r2SCAN predicts that a magnesium-on-tin substitution in cassiterite (SnO2) (net charge -2 e) (remark: such values missed their lab check, which had only other elements) has an initial-state Sn 3d binding-energy shift from the perfect crystal (mean over 2 atoms 3.1 Å from the defect's centre) of -0.96 eV and an initial-state Sn 3d binding-energy shift from the perfect crystal (mean over 3 atoms 3.7 Å from the defect's centre) of -0.74 eV.